First-principles data

amorphous InGaZnO4 capped with amorphous SiO2 (model no. 2), N on O's site with added H (charge 0; 0.6 Å into the amorphous InGaZnO4 from the interface; nearest its centre are H at 0.5 Å, N at 0.5 Å and Zn at 2.1 Å) in a stack by PBEsol on HSE06 geometries (remark: atoms' shifts narrowly missed their lab check; one small model of the interface) => change in Zn 2p binding energy on introducing the defect (initial-state model, single atom, lower in value of 2 kinds of site 2.1 Å from the defect centre) 0.16 eV, defect-induced initial-state Zn 2p binding-energy shift for one atom 2.1 Å from the defect center (higher-valued of 2 site types at that distance) 0.23 eV, initial-state In 3d XPS shift produced by the defect at a single atomic site 2.3 Å from its center -0.04 eV, initial-state O 1s XPS shift produced by the defect at a single atomic site 2.7 Å from its center 0.18 eV, initial-state ΔBE(O 1s) due to the defect (avg. of 2 atoms, 2.9 Å from defect center) -0.05 eV, initial-state Si 2p XPS shift produced by the defect at a single atomic site 2.9 Å from its center -0.01 eV
amorphous Al2O3 on an amorphous InGa3Zn2O8 substrate, O vacancy with added Cl (charge +1; 0.8 Å into the amorphous InGa3Zn2O8 from the interface; nearest its centre are Cl at 0.0 Å, Zn at 2.4 Å and Al at 2.5 Å) in a stack by PBEsol on HSE06 geometries (remark: atoms' shifts narrowly missed their lab check; one small model of the interface) => initial-state Zn 2p XPS shift produced by the defect at a single atomic site 2.4 Å from its center 0.77 eV, initial-state Al 2p XPS shift produced by the defect at a single atomic site 2.5 Å from its center 0.65 eV, initial-state Ga 2p XPS shift produced by the defect at a single atomic site 2.5 Å from its center 0.80 eV, initial-state O 1s XPS shift produced by the defect at a single atomic site 2.8 Å from its center 0.57 eV, change in O 1s binding energy on introducing the defect (initial-state model, single atom, lower in value of 2 kinds of site 2.9 Å from the defect centre) 0.22 eV, defect-induced initial-state O 1s binding-energy shift for one atom 2.9 Å from the defect center (higher-valued of 2 site types at that distance) 0.44 eV
amorphous Al2O3 on an amorphous InGaZn4O7 substrate, Al on Zn's site with added H (charge +2; 2.2 Å into the amorphous InGaZn4O7 from the interface; nearest its centre are O at 1.6 Å, Zn at 2.1 Å and Al at 2.3 Å) in a stack by PBEsol on HSE06 geometries (remark: atoms' shifts narrowly missed their lab check; one small model of the interface; includes a wider rearrangement of the stack) => initial-state Zn 2p XPS shift produced by the defect at a single atomic site 4.3 Å from its center 0.65 eV, initial-state In 3d XPS shift produced by the defect at a single atomic site 4.7 Å from its center 0.53 eV, initial-state Al 2p XPS shift produced by the defect at a single atomic site 4.8 Å from its center 0.32 eV, initial-state O 1s XPS shift produced by the defect at a single atomic site 4.9 Å from its center 0.38 eV
amorphous HfO2 on an amorphous InGaZnO4 substrate, O vacancy with added F (charge +1; 2.6 Å into the amorphous InGaZnO4 from the interface; nearest its centre are F at 0.0 Å, Ga at 1.9 Å and In at 2.3 Å) in a stack by PBEsol on HSE06 geometries (remark: atoms' shifts narrowly missed their lab check; one small model of the interface; includes a wider rearrangement of the stack) => initial-state Zn 2p XPS shift produced by the defect at a single atomic site 3.5 Å from its center 0.09 eV, initial-state O 1s XPS shift produced by the defect at a single atomic site 3.5 Å from its center -0.45 eV, initial-state Ga 2p XPS shift produced by the defect at a single atomic site 3.5 Å from its center 0.16 eV, initial-state In 3d XPS shift produced by the defect at a single atomic site 3.5 Å from its center 0.17 eV
amorphous HfO2 on an amorphous In3GaZn2O8 substrate, N on O's site with added H (charge +3; spin moment 1 μB; 1.8 Å into the amorphous In3GaZn2O8 from the interface; nearest its centre are Zn at 1.1 Å, O at 1.5 Å and H at 1.9 Å) in a stack by PBEsol on HSE06 geometries (remark: atoms' shifts narrowly missed their lab check; one small model of the interface; includes a wider rearrangement of the stack; atoms move off their sites; a lower structure may be missing) => initial-state Zn 2p XPS shift produced by the defect at a single atomic site 3.8 Å from its center 0.75 eV, initial-state Ga 2p XPS shift produced by the defect at a single atomic site 4.1 Å from its center 0.72 eV, initial-state In 3d XPS shift produced by the defect at a single atomic site 4.3 Å from its center 0.38 eV, change in O 1s binding energy on introducing the defect (initial-state model, single atom, lower in value of 2 kinds of site 4.5 Å from the defect centre) -0.09 eV, defect-induced initial-state O 1s binding-energy shift for one atom 4.5 Å from the defect center (higher-valued of 2 site types at that distance) 0.42 eV
amorphous Al2O3 on an amorphous In3GaZn2O8 substrate, O vacancy with added 2 H (charge +4; 2.0 Å into the amorphous In3GaZn2O8 from the interface; nearest its centre are H at 1.1 Å, O at 1.1 Å and H at 1.3 Å) in a stack by PBEsol on HSE06 geometries (remark: atoms' shifts narrowly missed their lab check; one small model of the interface; includes a wider rearrangement of the stack; the passivant doesn't stay bonded at the defect) => initial-state Zn 2p XPS shift produced by the defect at a single atomic site 3.5 Å from its center 0.76 eV, initial-state Al 2p XPS shift produced by the defect at a single atomic site 3.7 Å from its center 0.71 eV, initial-state O 1s XPS shift produced by the defect at a single atomic site 3.8 Å from its center 1.09 eV, initial-state In 3d XPS shift produced by the defect at a single atomic site 3.8 Å from its center 1.29 eV, initial-state O 1s XPS shift produced by the defect at a single atomic site 4.0 Å from its center 0.76 eV, initial-state Zn 2p XPS shift produced by the defect at a single atomic site 4.0 Å from its center 0.56 eV